Compound  Symmetry  Case  Functional  Remark  Result
RbK2P (110) surface  #225  8.4 Å film  PET-MAD-S 1.6 (machine-learned potential)  -  γ$_{surf}$ 0.34 J m-2
ZrNiCuAl  F-43m  Ag incorporated on the Cu sublattice ($\mathrm{Ag_{Cu}}$), 1 in 8  HISS  -  average DOS within approximately ±0.4 eV of the Fermi level 0.298 states/eV per atom
K7RbPd4S4Se4  P1  -  r2SCAN meta-GGA  -  density 3.927 g/cm^3; mean nearest-neighbour distance 2.766 Å; length of lattice vector a 8.186 Å; b 8.197 Å; lattice constant c 8.211 Å; avg. distance from Rb to its 11 NNs 3.493 Å
Si7C4Ge3  P1  P substituting for C (site 1 of 4), 1 in 8  DFT-LDA  -  average DOS within approximately ±0.4 eV of the Fermi level 0.187 states/eV per atom
Si2GeSn  P-3m1  Bi substituting for Ge, 1 in 8  vdW-DF3-opt1  -  calculated HOMO-LUMO gap 0.000 eV
Ti$_{4}$GaGeN$_{2}$  P-6m2  Sn incorporated on the Ga sublattice ($\mathrm{Sn_{Ga}}$), 1 in 4  r2SCAN meta-GGA  -  length of lattice vector a 3.015 Å; lattice constant c 13.18 Å; average of the 12 shortest interatomic distances from the doping site 2.921 Å; volumetric strain based on volume per atom 1.287 %
Sn$_{4}$GeS$_{5}$Se$_{5}$  Cm  -  r2SCAN+D3(BJ)  -  calculated bandgap energy 0.92 eV
Pt$_{3}$In$_{2}$  P6$_{3}$/mmc  Cd incorporated on the In sublattice ($\mathrm{Cd_{In}}$) (site 2 of 3), 1 in 16  r2SCAN meta-GGA  -  average DOS within approximately ±0.4 eV of the Fermi level 0.264 states/eV per atom
Cd$_{3}$ZnSe$_{3}$Te  Pmm2  neutral Cd-site vacancy ($\mathrm{V_{Cd}}$) (site 3 of 3), 32-atom cell, from the pure elements  MACE-MPA-0 (machine-learned potential)  -  defect formation energy 1.98 eV
Ta$_{3}$Ti$_{2}$VC$_{6}$  P-1  Sn incorporated on the Ta sublattice ($\mathrm{Sn_{Ta}}$) (site 2 of 2), 1 in 6  r2SCAN meta-GGA  -  ΔE$_{sub}$ 6.34 eV
Rh4AlGa3Ge2  Cm  -  PET-OMat-S (machine-learned potential)  -  bulk modulus K 135 GPa
Cd$_{2}$HgO$_{3}$  Cc  -  PBEsol+D3  -  average electron effective mass 1.37 mₑ
Sr2Ag3AlSn4  C222  -  GGA-PBEsol  -  length of lattice vector a 6.336 Å; b 6.354 Å; lattice constant c 12.18 Å
Fe$_{2}$Pt$_{2}$Ni$_{5}$  C2/m  -  MS-B86bl  -  magnetization M 1.13 Bohr magnetons per atom
TaRu$_{2}$  I4$_{1}$/amd  -  WC  doubtful: it includes the strain energy of another functional's geometry  ΔE$_{f}$ -0.23 eV/atom
MgPb4S4Se  C2/m  -  TASK  -  average electron effective mass 0.27 mₑ
NaSrAs  F-43m  neutral interstitial Li atom ($\mathrm{Li_{i}}$), 24-atom cell, from the pure elements  BEEF-vdW  -  defect formation energy 1.01 eV
Ru  R-3m  (11-20) surface, 6.7 Å film  WC  -  average DOS within approximately ±0.2 eV of the Fermi level 1.296 states/eV per atom
PdAg5  Cmmm  (100) surface, 8.1 Å film  vdW-DF2  -  work function Φ 4.86 eV
MgB$_{4}$  Pnma  Se incorporated on the B sublattice ($\mathrm{Se_{B}}$) (5-fold site), 1 in 32  GGA-PBEsol  -  calculated maximum gap around the Fermi energy 0.453 eV; calculated HOMO-LUMO gap 0.000 eV
Zr$_{2}$TiNi$_{4}$Sb$_{4}$  I-42m  P incorporated on the Sb sublattice ($\mathrm{P_{Sb}}$) (site 1 of 2), 1 in 12  r2SCAN meta-GGA  -  length of lattice vector a 5.988 Å; lattice constant c 11.78 Å; average of the 4 shortest interatomic distances from the doping site 2.452 Å; volumetric strain based on volume per atom -1.697 %
Ga$_{9}$TeSe$_{5}$S$_{3}$  P31m  close pair  BEEF-vdW  doubtful: it includes the strain energy of another functional's geometry  pairwise interaction energy ΔE$_{int}$ (positive = repulsive) 0.041 eV
Cd$_{2}$Zn$_{3}$Se$_{2}$Te$_{3}$(010) surface  Cm  4.3 Å film  GGA-PBEsol  -  γ$_{surf}$ 0.27 J m-2
SrCaAl$_{4}$O$_{8}$  Imm2  neutral Al self-interstitial ($\mathrm{Al_{i}}$), 42-atom cell  r2SCAN0  -  calculated maximum gap around the Fermi energy 2.927 eV; calculated HOMO-LUMO gap 2.738 eV; M$_{tot}$ per cell 1 Bohr magnetons; max. atomic spin moment m$_{s}$ 0.071 Bohr magnetons
Ti$_{2}$CoGa$_{3}$  P6$_{3}$/mmc  -  PET-OMat-S (machine-learned potential)  -  ΔE$_{f}$ -0.41 eV/atom
Cu$_{2}$GaAlO$_{4}$  Pmma  neutral O-site vacancy ($\mathrm{V_{O}}$) (next to 1 Al, 1 Cu and 2 Ga), 32-atom cell  r2SCAN meta-GGA  -  average outward breathing displacement of the defect's nearest neighbours -0.119 Å; maximum atomic displacement in the host lattice 0.362 Å
ScCoPdAl  F-43m  (110) surface, 6.5 Å film  mBEEF  doubtful  work function Φ 4.08 eV
ZnSiO3  R3m  -  GGA-PBEsol  -  low-frequency dielectric constant 12.7
AgGe$_{2}$As$_{3}$(010) surface  Cc  18.3 Å film  DFT-LDA  doubtful  work function Φ 4.91 eV
NaOsOCl$_{4}$  C2/m  2D slab, 2 layers  rev-vdW-DF2  -  mean nearest-neighbour distance 2.299 Å; distance between the outermost atomic planes 9.134 Å; average spacing between neighboring layers 5.820 Å
wadsleyite (Mg$_{2}$SiO$_{4}$)  -  Ga incorporated on the Si sublattice ($\mathrm{Ga_{Si}}$), 1 in 4  WC  -  M$_{tot}$ per cell 1 Bohr magnetons; max. atomic spin moment m$_{s}$ 0.561 Bohr magnetons
Hf$_{4}$AlC$_{2}$Se  P-6m2  S incorporated on the Se sublattice ($\mathrm{S_{Se}}$), 1 in 4  r2SCAN meta-GGA  -  ΔE$_{sub}$ -0.77 eV